- the fifth transition state in the aqueous cleavage of the Ge-N bond of GeF3-NHGe(OH)3 (a cluster model of the oxidised surface of a nitride of Ge) by water, 3 further explicit waters, in pure water, associative path; at this point: Ge-N breaks: B3LYP-D4/C-PCM Ge–N distance to the leaving group 3.336 Å, absolute value of the imaginary frequency 56 cm^-1
- third transition state in the aqueous cleavage of the Ge-N bond of GeF3-NHGe(OH)3 (a cluster model of the oxidised surface of a nitride of Ge) by H2O2 (keeping its O-O bond), 3 further explicit waters, etchant at 1 mol/L, associative path; at this point: 2 H transfers: B3LYP-D4/C-PCM Ge–N distance to the leaving group 1.891 Å, absolute value of the imaginary frequency 939 cm^-1